{"formula": "amorphous InGaZnO_x (In/Ga/Zn molar ratio 2/1/1)", "case": "O atom (bonded to 2 In and 2 Zn; 3.69 Å from the defect) at an O vacancy holding two H (charge +2; as one H on metal and a hydroxyl; the missing O was bonded to 3 In; nearest metals In at 1.9 Å, In at 2.1 Å, In at 2.3 Å, In at 3.1 Å and Ga at 3.3 Å)", "xc": "HSE06 on r2SCAN geometries", "remark": "such values missed their lab check; a learned potential made the glass; the sign means little, as η is near 1", "¹⁷O quadrupole coupling C_Q (eQV_zz/h) [MHz]": 1.50}
{"formula": "Si(100)-(2×1), with one H on each dimer atom", "case": "etch step (*Si)SiH3 → *SiH + SiH2(g) (SiH2 leaving; once the site has reacted with 2 H2), 1.18 nm² cell", "xc": "HSE06-D3(BJ)//r2SCAN+rVV10", "remark": "r2SCAN+rVV10 missed its lab check on desorption; may include the relief of strain in an etched pit", "reaction energy to separated products [eV]": 2.87}
{"formula": "hexagonal MoP", "sg": "P-6m2", "case": "Co_i center", "xc": "RPBE on r2SCAN geometries", "remark": "not checked against measurements", "dissolution energy of Co, referenced to bulk Co [eV]": 2.37}
{"formula": "amorphous InGaZnO_x (In/Ga/Zn molar ratio 1/3/2)", "case": "O atom (bonded to 2 In and 2 Zn at 1.99 to 2.24 Å), defect-free, quenched sample 5", "xc": "r2SCAN with semicore states", "remark": "such values missed their lab check; a learned potential made the glass", "¹⁷O quadrupole coupling C_Q (eQV_zz/h) [MHz]": 1.95}
{"formula": "gaseous ZnMe(SH)", "case": "name: methyl(sulfanyl)zinc", "xc": "CCSD(T)//ωB97X-D3(BJ)", "remark": "not checked against measurements", "vertical ionization potential [eV]": 9.52, "ionization energy (adiabatic) [eV]": 9.37, "adiabatic electron affinity E_ea [eV]": 0.01, "vertical detachment energy (VDE) of the anion [eV]": 0.92}
{"formula": "amorphous InGaZnO_x (In/Ga/Zn molar ratio 10/1/1)", "case": "In atom (bonded to 5 O and 1 H; to 6 O without the defect; 2.20 Å from the defect) at interstitial H (charge -1; as H on metal; nearest metals In at 1.7 Å, In at 2.2 Å, Zn at 2.3 Å, Zn at 3.4 Å and In at 3.5 Å)", "xc": "LAK on r2SCAN geometries", "remark": "such values missed their lab check, which had only other elements; a learned potential made the glass; usually not the lowest form at this charge; includes a lasting rearrangement of the glass", "¹¹⁵In quadrupolar coupling constant C_Q [MHz]": -263}
{"formula": "a-InZnO (In:Zn = 5:1)", "case": "O atom (bonded to 3 In; 2.77 Å from the defect) at an O vacancy (charge +2; the missing O was bonded to 3 In; nearest metals In at 2.0 Å, In at 2.3 Å, In at 2.7 Å, In at 3.2 Å and In at 3.3 Å)", "xc": "r2SCAN meta-GGA", "remark": "not checked against measurements; a learned potential made the glass; without the cell's charged background, about 0.2 eV higher per unit of positive charge; with the core hole its sign may differ", "initial-state O 1s core-level binding energy shift relative to the O average in the defect-free film [eV]": -0.08, "initial-state oxygen 1s core-electron binding energy minus that of the same atom without the defect [eV]": 0.27}
{"formula": "surface reaction CH3CHC_ads → CH2CHC_ads + H_ads on single-crystal Mo(110)", "xc": "RPBE//rev-vdW-DF2", "remark": "not checked against measurements", "reaction energy for separately adsorbed reactants and products [eV]": -0.35}
{"formula": "amorphous InGaZnO_x (In/Ga/Zn molar ratio 3/2/1)", "case": "O atom (bonded to 2 Ga; 2.93 Å from the defect) at an O vacancy holding one H (charge -1; as H on metal; the missing O was bonded to 2 In, 1 Ga and 1 Zn; nearest metals Ga at 2.1 Å, In at 2.1 Å, Zn at 2.4 Å, In at 2.5 Å and In at 3.6 Å)", "xc": "r2SCAN meta-GGA", "remark": "not checked against measurements; a learned potential made the glass; metals trap two of the electrons, and in HSE06 such forms are almost never as stable as charge +1; includes a lasting rearrangement of the glass; without the cell's charged background, about 0.2 eV higher per unit of positive charge; with the core hole its sign may differ", "initial-state O 1s core-level binding energy shift relative to the O average in the defect-free film [eV]": -0.25, "initial-state oxygen 1s core-electron binding energy minus that of the same atom without the defect [eV]": -0.24}
{"formula": "single Co adatom on bare α-quartz SiO2(0001), closed by siloxane bridges", "xc": "rev-vdW-DF2", "remark": "the same calculation in r2SCAN+rVV10 missed its lab check on metal adatoms", "energy change on adsorbing an isolated atom on the surface (negative if bound) [eV]": -0.207}
{"formula": "the gas-phase oxidative addition Pt(CH2CHCH2)2 + HI → PtH(CH2CHCH2)2I", "xc": "ωB97X-D3(BJ)", "remark": "a species has a lower, rearranged form", "internuclear distance R(I-H) of the ruptured bond in the reaction product [Å]": 2.92, "I–H Mayer bond order in the product (broken bond)": 0.04, "d(Pt–I) of the new bond in the product [Å]": 2.63, "MBO of the newly formed Pt–I bond in the product": 0.74, "d(Pt–H) of the new bond in the product [Å]": 1.56, "MBO of the newly formed Pt–H bond in the product": 0.81}
{"formula": "cubic CoSi", "sg": "P2_13", "case": "Co_Si center", "xc": "RPBE + dilute-defect thermodynamics", "remark": "not checked against measurements", "low-temperature effective formation energy at exact stoichiometry [eV]": 1.15}
{"formula": "gas-phase reaction AlH3 → AlH2 + H", "xc": "a collision-limit estimate on ωB97M-V//PBE0-D3(BJ)", "remark": "not checked against measurements", "upper bound on log10(k∞/s⁻¹) at 200 °C": -22.7, "upper bound on log10(k∞/s⁻¹) at 300 °C": -15.8, "upper bound on log10(k∞/s⁻¹) at 400 °C": -10.9}
{"formula": "an O vacancy near the interface of amorphous HfO2 on amorphous In3GaZn2O8", "case": "6.4 Å into the amorphous In3GaZn2O8 from interface 1, total charge +1, reaction: H in the O vacancy → the vacancy + H on a nearby anion", "xc": "r2SCAN meta-GGA", "remark": "one path at one site in one model; not checked against measurements", "activation barrier in the forward direction [eV]": 1.32, "reverse activation energy [eV]": 0.54, "energy difference between final and initial states, E_f − E_i [eV]": 0.77}
{"formula": "gaseous InMe2(NEtMe)", "case": "name: (ethylmethylamido)dimethylindium", "xc": "ωB97X-D3(BJ)", "central atom–ligand distance d(In–C) [Å]": 2.139, "In–N distance [Å]": 2.025, "angle subtended at In by two C atoms [deg]": 133, "C-In-N bond angle (min.) [deg]": 113, "largest C–In–N bond angle [deg]": 114}
{"formula": "wurtzite GaN with 8.33% Y on the cation sublattice", "case": "(0001) film at 0% biaxial strain, one quasi-random Ga44Y4N48 cell, single domain", "xc": "r2SCAN meta-GGA", "remark": "the same calculation in r2SCAN+rVV10 missed its lab check", "out-of-plane d33,f of a substrate-clamped film [pm/V]": 3.23}
{"formula": "a free-standing (100) film of 4 cation layers cut from antipolar orthorhombic (Pbca) HfO2", "case": "indexed on a 10.0 × 5.2 × 5.0 Å cell, bare", "xc": "r2SCAN on r2SCAN+rVV10 geometries", "remark": "not checked against measurements; it may have no barrier to the lower form; only metastable", "surface energy γ (mean of both faces) [J m-2]": 2.11, "excess energy over the monoclinic bulk crystal (space group P21/c) [meV per cation]": 908.7, "abs. face-to-face vacuum-level offset [eV]": 0.00}
{"formula": "Ir substituted at the Nb position in non-crystalline NbN", "case": "mean over sites", "xc": "RPBE on r2SCAN geometries", "remark": "not checked against measurements; a learned potential made the glass; some hops differ from the host atom's; some hops don't start from their lowest state; sites were chosen for an easy hop of the host's atom", "solute–vacancy binding energy for an adjacent Nb vacancy (positive = attraction) [eV]": -0.22}
{"formula": "the second transition state in the aqueous cleavage of the Si-Cl bond of Si(SiH3)3-Cl (a cluster model of silicon after a halogen's etch) by water", "case": "3 further explicit waters, in pure water, associative path; at this point: Si-Cl breaks and H transfer", "xc": "ωB97M-V/SMD//B3LYP-D4", "WBI of the Si–Cl bond to the leaving group": 0.29, "q_IAO(central Si) [e]": 0.36, "IAO partial charge of the leaving chlorine atom [e]": -0.68}
{"formula": "reaction intermediate of MoO2Cl2 + AlI3 → MoO2ClI + AlClI2 (ligand exchange, gas phase)", "case": "singlet, with both the old and the new bonds", "xc": "ωB97X-D3(BJ)", "Al–Cl distance (bond formed in the reaction) [Å]": 2.20, "Mayer bond order of the new Al–Cl bond made by the reaction": 0.80}
{"formula": "TiO2 (anatase) (101) surface, clean before treatment, with O loss of 5.2 atoms/nm² compensated by 2 Cl per lost O", "case": "removal of one surface atom as TiCl4(g), 1.16 nm² cell", "xc": "rev-vdW-DF2//r2SCAN+rVV10", "remark": "not checked against measurements; an upper bound", "ΔE_removal at the most favorable site found, with any ligands drawn from the surface [eV]": 1.50}
{"formula": "reaction of ZrCl4 with SiH2Cl2 to form Zr(SiHCl2)Cl3 and HCl in the gas phase", "xc": "CCSD(T)//ωB97X-D3(BJ)", "remark": "not checked against measurements; its basis overbinds saddles with such heavy atoms, so the barrier is probably too low", "enthalpic barrier at 298 K from infinitely separated reactants along the singlet reaction path [kJ mol⁻¹]": 191.5}
{"formula": "the gas-phase reaction [InCl2I]2 → 2 InCl2I", "xc": "a collision-limit estimate on ωB97M-V//PBE0-D3(BJ)", "remark": "not checked against measurements", "upper bound on log10(k∞/s⁻¹) at 200 °C": 5.5, "upper bound on log10(k∞/s⁻¹) at 300 °C": 7.9, "upper bound on log10(k∞/s⁻¹) at 400 °C": 9.6}
{"formula": "amorphous InGaZnO_x (In/Ga/Zn molar ratio 5/1/3)", "case": "Zn atom (bonded to 4 O; 3.54 Å from the defect) at an O vacancy (charge +2; the missing O was bonded to 2 In, 1 Ga and 1 Zn; nearest metals In at 2.3 Å, In at 2.3 Å, Zn at 2.5 Å, Ga at 2.9 Å and In at 3.3 Å)", "xc": "LAK on r2SCAN geometries", "remark": "such values missed their lab check; a learned potential made the glass; the structure isn't a minimum in HSE06; includes a lasting rearrangement of the glass", "⁶⁷Zn C_Q [MHz]": 26.8}